crystal, space group, method, remark, bulk modulus B_0 [GPa]
K3Ag3As2, "R-3m, no. 166", PET-OMat-S (machine-learned potential), -, 22
RuRh2Co, "P4/mmm, no. 123", r2SCAN, doubtful, 255
CoAl12, "Im-3, no. 204", EAM (force field), -, 66
ordered In0.2Ga0.8P, "R3m, no. 160", PET-OMat-S (machine-learned potential), -, 71